Simulation summary

dried amorphous SiO2, with strained, exposed Si and 1.4 free OH per nm², C atom (bonded to 2 O and C) of intact adsorbed tBuCOOH, coverage 0.69 per nm²; r2SCAN on r2SCAN+rVV10 geometries (remark: one small patch, and a learned potential made the glass; the surface is metastable, as it has a lower form; at best metastable, as a reacted form is lower); Bader charge of C (ground state) 1.52 e
OH-terminated amorphous Al2O3 (7.2 OH nm⁻²), reaction C2H3O2* + H* → AcOH at a full inhibitor layer of acetic acid (bound by AcOH + OH* → C2H3O2* + H2O; 5.4 per nm²), surface cell area 1.11 nm²; ωB97M-V//r2SCAN+rVV10 (remark: r2SCAN+rVV10 missed its lab check on layers' densities and losses; an unconfirmed saddle; one patch of a glass that a learned potential made; the slab has a lower form); activation barrier 1.78 eV
Al(EtCp)Cl2 adsorbed on Al/Ir-terminated IrAl(110); RPBE//rev-vdW-DF2 (remark: the same calculation in rev-vdW-DF2 missed its lab check); adsorption energy (negative if bound) -1.12 eV; formation energy (against Al(s), CH4(g), HCl(g) and H2(g)) 4.79 eV
NiSi (Pnma), In on Ni's site; r2SCAN + defect scattering theory (remark: not checked against measurements; may not be converged with the cell's size); residual resistivity in the dilute limit (averaged over directions) 9.19 μΩ cm per at.%; residual resistivity in the dilute limit (along a) 6.54 μΩ cm per at.%; residual resistivity in the dilute limit (along b) 10.3 μΩ cm per at.%; residual resistivity in the dilute limit (along c) 10.7 μΩ cm per at.%
wurtzite Al0.67Sc0.33N alloyed with La at 16.7% of the cation sites, (0001) film, in-plane biaxial strain +3%, a single quasi-random Al24Sc16La8N48 configuration, best (lowest) unconstrained path found for reversing P in 48 f.u.; DFT (r2SCAN) (remark: not checked against measurements); switching barrier 21.4 meV per formula unit
reduction half-reaction [Fe(OH)2(H2O)4]⁺ + e⁻ → [Fe(OH)2(H2O)4] in water; r2SCAN-D4/SMD//B3LYP-D4 with 12 explicit outer waters (remark: the method's mean absolute error on like measurements is 0.30 V); standard reduction potential vs SHE -0.28 V
amorphous InGaZnO4 of low density (5.24 g/cm³), Zn atom (with a share of the trapped electrons; neighbours O at 2.01, 2.02 and 2.03 Å; nearest metal Zn at 2.56 Å; 1.86 Å from the defect) at an O vacancy holding one H (charge -1; as H on metal; the missing O was bonded to 1 In and 2 Zn; nearest metals In at 1.7 Å, Zn at 1.8 Å, Zn at 1.9 Å, Zn at 2.5 Å and Zn at 3.2 Å); LAK on r2SCAN geometries (remark: such values missed their lab check; a learned potential made the glass; metals trap two of the electrons, and in HSE06 such forms are almost never as stable as charge +1); quadrupole coupling C_Q of ⁶⁷Zn -10.5 MHz; field-gradient asymmetry η 0.83
cubic AlAs, Si replacing As, [defect] = 1×10²⁰ cm⁻³, q = -1, ignoring scattering from mobile carriers; HSE06 (partly with r2SCAN force constants) + T-matrix and Boltzmann transport (remark: the same calculation in r2SCAN missed its lab check on dopants that give free carriers); mean phonon-defect scattering rate from the mass change alone (0.5 THz) 0.0060 ns⁻¹; mean phonon-defect scattering rate from the mass change alone (1 THz) 0.10 ns⁻¹; mean phonon-defect scattering rate from the mass change alone (1.5 THz) 0.54 ns⁻¹; mean phonon-defect scattering rate from the mass change alone (2 THz) 2.0 ns⁻¹; mean phonon-defect scattering rate from the mass change alone (3 THz) 16 ns⁻¹; mean phonon-defect scattering rate from the mass change alone (4 THz) 45 ns⁻¹